Calculated properties

ZnPt$_{4}$Mg$_{3}$ [Fmmm] by PBEsol -> volume 15 Å³ per atom
Sn$_{2}$Al$_{4}$La$_{3}$ [C2/m] by SevenNet-0 (machine-learned potential) -> volume 26 Å³ per atom
CdSr$_{2}$Sb$_{2}$ [Cmc2$_{1}$] by HSE06 -> volume 34 Å³ per atom
IrCoNb$_{2}$ [Pmn2$_{1}$] by MACE-MPA-0 (machine-learned potential) (remark: doubtful: it relaxed to a cell whose proportions differ from the given one's by over 8%) -> volume 16 Å³ per atom
PtY$_{2}$As$_{2}$ [P6$_{3}$mc] by PBEsol -> volume 21 Å³ per atom
ReW$_{2}$Mo$_{2}$S$_{9}$Te [Cm] by HSE06+D3(BJ) -> volume 17 Å³ per atom
Ag6Ni2RhAu3 [Cmmm] by PET-OMat-S (machine-learned potential) -> volume 16 Å³ per atom
Ti4SnN2O [P-6m2] by r2SCAN -> volume 12 Å³ per atom
Ni$_{7}$As$_{2}$Te [I4/mmm] by PET-OMat-S (machine-learned potential) -> volume 13 Å³ per atom
Au3Ag2In2 [P-1] by PET-MAD-S 1.6 (machine-learned potential) -> volume 19 Å³ per atom
Hf2Zr2VN5 [C2/m] by r2SCAN -> volume 11 Å³ per atom
Ag$_{2}$USr$_{2}$S$_{5}$ [C2/m] by PBEsol -> volume 23 Å³ per atom